DFT results

2H-tungsten diselenide, Sc_W defect, μi = μi(pure element) for every species by rev-vdW-DF2 with HSE06 band edges (remark: not checked against measurements) -> formation energy with the Fermi level at midgap -0.81 eV, q minimizing the formation energy E_f(q) at EF = Eg/2 above the VBM -1 e
Ce-doped polar orthorhombic ZrO2 (Pca2₁) with Ce on 12.5% of cation sites, at zero stress, one Zr28Ce4O64 SQS realization, spatially uniform switching, roles of polar and spacer layers exchanged by DFT (LDA) (remark: not checked against measurements) -> ΔEsw (switching barrier) 17.5 meV per formula unit, total energy change on polarization reversal with the dopant configuration frozen 5.1 meV per formula unit, ferroelectric polarization Ps along c, half of the total reversal 2P_s 48.9 μC cm⁻²